* RbLuBr$_4$ in I4$_1$/a: DFT (PBE) mass density 3.86 g/cm^3, energy above the lowest-energy combination of other phases 52 meV per atom, E$_{coh}$ per atom 3.52 eV atom⁻¹
* Tm3Lu3PtBi2 in P-62m: DFT (r2SCAN) mass density 11.44 g/cm^3, DOS(E$_F$) 0.603 per eV per atom
* AcAuTe in Pnma: DFT (r2SCAN) mass density 9.56 g/cm^3, energy above the lowest-energy combination of other phases 59 meV per atom, E$_{coh}$ per atom 4.43 eV atom⁻¹
* K$_2$Ag$_2$SiS$_4$ in Fddd: r2SCAN+rVV10 mass density 3.50 g/cm^3, energy above the lowest-energy combination of other phases -2 meV per atom, E$_{coh}$ per atom 3.73 eV atom⁻¹
* KAlSe$_2$ in I-42d: DFT (PBE) mass density 3.12 g/cm^3, energy above the lowest-energy combination of other phases 42 meV per atom, E$_{coh}$ per atom 3.50 eV atom⁻¹
* Cs$_3$ZnCl$_5$ in I4/mcm: DFT (r2SCAN) mass density 3.42 g/cm^3, energy above the lowest-energy combination of other phases -6 meV per atom, E$_{coh}$ per atom 3.16 eV atom⁻¹
* TiVO$_4$ in Imm2: r2SCAN+rVV10 mass density 4.07 g/cm^3, energy above the lowest-energy combination of other phases 50 meV per atom, E$_{coh}$ per atom 6.52 eV atom⁻¹, DOS(E$_F$) 0.17 per eV per atom
* LiFe$_5$O$_8$ in F-43m: DFT (r2SCAN) mass density 4.70 g/cm^3, energy above the lowest-energy combination of other phases 75 meV per atom, E$_{coh}$ per atom 5.10 eV atom⁻¹ [measured: Li0.5Fe2.5O4 (P4332): density = 4.75 g/cm³ (ordered structure, x-ray)]
* Ca$_2$CoNi$_3$ in R-3m: DFT (PBE) mass density 5.58 g/cm^3, energy above the lowest-energy combination of other phases 47 meV per atom, E$_{coh}$ per atom 3.95 eV atom⁻¹, DOS(E$_F$) 0.85 per eV per atom
* Ba$_2$CuReO$_6$ in Imm2: DFT (r2SCAN) mass density 7.49 g/cm^3, energy above the lowest-energy combination of other phases 26 meV per atom, E$_{coh}$ per atom 5.51 eV atom⁻¹
* LuNiC$_2$ in Amm2: DFT (PBE) mass density 9.20 g/cm^3, energy above the lowest-energy combination of other phases -3 meV per atom, E$_{coh}$ per atom 6.47 eV atom⁻¹, DOS(E$_F$) 0.26 per eV per atom
* SrCaSi$_2$N$_4$ in P2$_1$: DFT (r2SCAN) mass density 3.97 g/cm^3, E$_{coh}$ per atom 5.41 eV atom⁻¹
* NiIr in I41/amd: DFT (PBE) mass density 16.40 g/cm^3, energy above the lowest-energy combination of other phases -37 meV per atom, E$_{coh}$ per atom 6.08 eV atom⁻¹, DOS(E$_F$) 1.14 per eV per atom
* YAgTe$_2$ in R-3m: r2SCAN+rVV10 mass density 6.52 g/cm^3, energy above the lowest-energy combination of other phases 61 meV per atom, E$_{coh}$ per atom 4.15 eV atom⁻¹ [measured: YAgTe2 (trigonal, CuScS2 type, P3m1): density = 6.6 g/cm³ (X-ray)]
* ZrNiGe in Pnma: DFT (r2SCAN) mass density 7.93 g/cm^3, E$_{coh}$ per atom 5.56 eV atom⁻¹, DOS(E$_F$) 0.174 per eV per atom
* Zr$_2$NiGa$_8$ in P4/mmm: DFT (r2SCAN) mass density 7.34 g/cm^3, energy above the lowest-energy combination of other phases 25 meV per atom, E$_{coh}$ per atom 3.97 eV atom⁻¹, DOS(E$_F$) 0.30 per eV per atom
* BaNi$_3$O$_6$ in C2/m: r2SCAN+U mass density 5.22 g/cm^3, energy above the lowest-energy combination of other phases 32 meV per atom
* NaNbSe$_2$ in R3m: DFT (r2SCAN) mass density 5.57 g/cm^3, energy above the lowest-energy combination of other phases 5 meV per atom, E$_{coh}$ per atom 4.33 eV atom⁻¹
* rhombohedral RbGeBr3 in R3m: DFT (r2SCAN) mass density 3.66 g/cm^3, energy above the lowest-energy combination of other phases 17 meV per atom, E$_{coh}$ per atom 2.91 eV atom⁻¹
* Sr2FeN2 in I4/mmm: DFT (PBE) mass density 4.61 g/cm^3, energy above the lowest-energy combination of other phases 125 meV per atom, E$_{coh}$ per atom 4.23 eV atom⁻¹, DOS(E$_F$) 0.68 per eV per atom
* tetragonal URu₂Si₂ in I4/mmm, treated as non-magnetic: DFT (r2SCAN) mass density 10.22 g/cm^3, E$_{coh}$ per atom 6.18 eV atom⁻¹, DOS(E$_F$) 0.757 per eV per atom [measured: URu2Si2 (body-centred tetragonal, I4/mmm): density = 10.1 g/cm³]
* KGeH$_3$ in R3m: DFT (r2SCAN) mass density 2.04 g/cm^3, energy above the lowest-energy combination of other phases 28 meV per atom, E$_{coh}$ per atom 2.50 eV atom⁻¹
* I in I4$_1$/amd: DFT (PBE) mass density 4.75 g/cm^3, energy above the lowest-energy combination of other phases 112 meV per atom, E$_{coh}$ per atom 1.20 eV atom⁻¹, DOS(E$_F$) 0.50 per eV per atom [measured: I (Cmce): cohesive energy = 1.11 eV per atom (298 K); I2 (rhombic, Cmce): density = 4.93 g/cm³]
* ThMnFe in Imma: DFT (r2SCAN) mass density 10.31 g/cm^3, energy above the lowest-energy combination of other phases 70 meV per atom, E$_{coh}$ per atom 4.56 eV atom⁻¹, DOS(E$_F$) 0.78 per eV per atom
* MnRhBe2 in Fm-3m: DFT (r2SCAN) mass density 6.92 g/cm^3, E$_{coh}$ per atom 4.56 eV atom⁻¹, DOS(E$_F$) 0.247 per eV per atom
* Fe$_7$PdN in I-4m2: DFT (r2SCAN) mass density 8.02 g/cm^3, energy above the lowest-energy combination of other phases 53 meV per atom, E$_{coh}$ per atom 4.65 eV atom⁻¹, DOS(E$_F$) 0.85 per eV per atom
* Au3Ga2Sn in P63/mmc: DFT (r2SCAN) mass density 11.65 g/cm^3, energy above the lowest-energy combination of other phases 34 meV per atom, E$_{coh}$ per atom 3.36 eV atom⁻¹, DOS(E$_F$) 0.29 per eV per atom
* MgMn$_2$Fe$_3$O$_8$ in Cm: r2SCAN+U mass density 4.64 g/cm^3, energy above the lowest-energy combination of other phases 26 meV per atom
* Sc$_3$Zr$_5$Co$_4$Si$_8$ in Pm: DFT (r2SCAN) mass density 5.48 g/cm^3, energy above the lowest-energy combination of other phases -3 meV per atom, E$_{coh}$ per atom 5.71 eV atom⁻¹, DOS(E$_F$) 0.39 per eV per atom
* AgF3 in P6122: DFT (r2SCAN) mass density 4.85 g/cm^3, energy above the lowest-energy combination of other phases -32 meV per atom, E$_{coh}$ per atom 2.53 eV atom⁻¹
* KNi$_2$As$_4$ in I4/mmm: DFT (PBE) mass density 5.04 g/cm^3, energy above the lowest-energy combination of other phases 87 meV per atom, E$_{coh}$ per atom 3.42 eV atom⁻¹, DOS(E$_F$) 0.52 per eV per atom
* LiSrBi in Pnma: r2SCAN+rVV10 mass density 5.89 g/cm^3, energy above the lowest-energy combination of other phases -84 meV per atom, E$_{coh}$ per atom 3.05 eV atom⁻¹